Calculated properties

When niobium replacing zirconium (Nb_{Zr}) in lead zirconate titanate 50/50 in R3m, no. 160 is calculated with DFT-HSE06 (remark: a charge may not be stable; this method missed its lab check on levels), the emission width at 300 K (hole capture at charge 0) is 0.64 eV. We ran DD-RSH-CAM on an aluminum interstitial defect (Al_{i}) in disilicon dinitride oxide in Cmc2_1, no. 36 (remark: a lower state may be missing; this method missed its lab check on levels) and found that its emission width at 300 K (electron capture at charge +2) is 0.83 eV. We ran DFT-HSE06 on Ru on Mo's site in 2H-MoSe2 in P63/mmc and found that its emission width at 300 K (electron capture at charge +1) is 0.24 eV. When Ta on Al's site in GaAl7N8 in Cm (an ordered alloy, on the 4b site with 4 N neighbours at a mean 1.89 Å) is calculated with DD-RSH-CAM, the emission width at 300 K (hole capture at charge +1) is 0.66 eV. When Sc on Ca's site in CaF2 in Fm-3m is calculated with DD-RSH-CAM (remark: this method missed its lab check on levels), the emission width at 300 K (hole capture at charge 0) is 0.86 eV. We ran DD-RSH-CAM on palladium replacing boron (Pd_{B}) in h-boron nitride in P6_3/mmc, no. 194 and found that its emission width at 300 K (hole capture at charge -1) is 0.58 eV. When nickel replacing tin (Ni_{Sn}) in tetragonal rutile tin(IV) oxide is calculated with DFT-HSE06 (remark: this method missed its lab check on levels), the emission width at 300 K (hole capture at charge -2) is 0.56 eV. When interstitial Na in monoclinic ZrO2 in P21/c is calculated with DD-RSH-CAM (remark: a lower state may be missing; this method missed its lab check on levels), the emission width at 300 K (hole capture at charge 0) is 0.60 eV. We ran DFT-HSE06 on vanadium (V, which isn't a vacancy) on Y's site in cubic Y2O3 in Ia-3 (on the 24d site with 6 O neighbours at a mean 2.28 Å) (remark: this method missed its lab check on levels) and found that its emission width at 300 K (electron capture at charge +1) is 0.79 eV. When silver replacing indium (Ag_{In}) in cubic diindium trioxide (24d site, 6-fold O coordination, mean distance 2.19 Å) is calculated with DFT-HSE06, the emission width at 300 K (electron capture at charge +1) is 0.55 eV. When phosphorus replacing sulfur (P_{S}) in hexagonal cadmium monosulfide is calculated with DD-RSH-CAM (remark: a charge may not be stable; this method missed its lab check on levels), the emission width at 300 K (electron capture at charge 0) is 0.39 eV. When a carbon interstitial defect (C_{i}) in ScAl7N8 in Cm, no. 8 (ordered alloy) is calculated with DD-RSH-CAM (remark: a lower state may be missing; this method missed its lab check on levels), the emission width at 300 K (hole capture at charge 0) is 0.86 eV. When a palladium interstitial defect (Pd_{i}) in beta-gallium sesquioxide in C2/m, no. 12 is calculated with DD-RSH-CAM (remark: a lower state may be missing; this method missed its lab check on levels), the emission width at 300 K (hole capture at charge +1) is 0.77 eV. We ran DD-RSH-CAM on In on Zr's site in ZrSiO4 in I41/amd (remark: a lower state may be missing; a charge may not be stable; this method missed its lab check on levels) and found that its emission width at 300 K (electron capture at charge 0) is 0.84 eV. When a nitrogen interstitial defect (N_{i}) in B3 aluminium arsenide is calculated with DD-RSH-CAM (remark: a lower state may be missing; this method missed its lab check on levels), the emission width at 300 K (hole capture at charge -1) is 0.42 eV. We ran DD-RSH-CAM on nickel replacing lithium (Ni_{Li}) in ferroelectric lithium metaniobate (remark: this method missed its lab check on levels) and found that its emission width at 300 K (electron capture at charge +2) is 0.72 eV. We ran DD-RSH-CAM on copper replacing beryllium (Cu_{Be}) in wurtzite beryllium monoxide in P6_3mc, no. 186 (remark: this method missed its lab check on levels) and found that its emission width at 300 K (hole capture at charge -1) is 0.85 eV. When copper replacing aluminum (Cu_{Al}) in CuAu-ordered GaAlAs2 in P-4m2, no. 115 (ordered alloy) is calculated with DD-RSH-CAM (remark: may be too deep; this method missed its lab check on levels), the emission width at 300 K (electron capture at charge -1) is 0.21 eV. We ran DD-RSH-CAM on ruthenium replacing niobium (Ru_{Nb}) in B-diniobium pentoxide in C2/c, no. 15 and found that its emission width at 300 K (hole capture at charge -1) is 0.65 eV. When Ca on Si's site in 4H-SiC in P63mc (on the 2a site with 4 C neighbours at a mean 1.88 Å) is calculated with DFT-HSE06, the emission width at 300 K (electron capture at charge -1) is 0.47 eV. When Fe on Cd's site in wurtzite CdSe in P63mc is calculated with DD-RSH-CAM (remark: this method missed its lab check on levels), the emission width at 300 K (electron capture at charge +1) is 0.31 eV. When a sodium interstitial defect (Na_{i}) in baddeleyite-type hafnium(IV) oxide is calculated with DFT-HSE06 (remark: a lower state may be missing; the carriers may be the host's own; this method missed its lab check on levels), the emission width at 300 K (hole capture at charge 0) is 0.63 eV. We ran DD-RSH-CAM on zinc replacing aluminum (Zn_{Al}) in YAl3N4 in Cm, no. 8 (ordered compound, not a random alloy, Wyckoff site 2a, 4 × N at d_avg = 1.96 Å) (remark: this method missed its lab check on levels) and found that its emission width at 300 K (electron capture at charge 0) is 0.56 eV. We ran DFT-HSE06 on nickel replacing magnesium (Ni_{Mg}) in B1 magnesium monoxide (remark: this method missed its lab check on levels) and found that its emission width at 300 K (hole capture at charge -1) is 0.79 eV. When silicon replacing sulfur (Si_{S}) in tungstenite (tungsten(IV) sulfide) in P6_3/mmc, no. 194 is calculated with DFT-HSE06 (remark: may be too deep), the emission width at 300 K (hole capture at charge -2) is 0.23 eV. We ran DFT-HSE06 on a gallium substitutional (Ga_{C}) in cubic diamond (carbon) (remark: not checked against measurements) and found that its emission width at 300 K (electron capture at charge 0) is 0.43 eV. When zirconium replacing zinc (Zr_{Zn}) in zinc blende ZnSe in F-43m, no. 216 is calculated with DFT-HSE06, the emission width at 300 K (hole capture at charge +1) is 0.32 eV. When a cobalt interstitial defect (Co_{i}) in molybdenite (moly disulfide) in P6_3/mmc, no. 194 is calculated with DFT-HSE06 (remark: a lower state may be missing; this method missed its lab check on levels), the emission width at 300 K (hole capture at charge 0) is 0.19 eV. When tungsten replacing dysprosium (W_{Dy}) in dysprosium sesquioxide in Ia-3, no. 206 (substitutional site 8a, coordination number 6 with O ligands, mean bond length at the site 2.28 Å) is calculated with DFT-HSE06, the emission width at 300 K (electron capture at charge +3) is 0.73 eV. We ran DD-RSH-CAM on strontium replacing silicon (Sr_{Si}) in α-trisilicon tetranitride (6c site, 4-fold coordinated by nitrogen, average site–N distance 1.74 Å) (remark: a charge may not be stable) and found that its emission width at 300 K (electron capture at charge -1) is 0.74 eV. We ran DD-RSH-CAM on interstitial Cl in anatase TiO2 in I41/amd (remark: a lower state may be missing; a charge may not be stable; this method missed its lab check on levels) and found that its emission width at 300 K (hole capture at charge -1) is 0.78 eV. We ran DFT-HSE06 on ruthenium replacing aluminum (Ru_{Al}) in zinc blende aluminum monophosphide in F-43m, no. 216 and found that its emission width at 300 K (electron capture at charge +1) is 0.29 eV.